CsPSiTe [Cc]
functional: r2SCAN
high-frequency dielectric constant ε∞ (r2SCAN): 5.17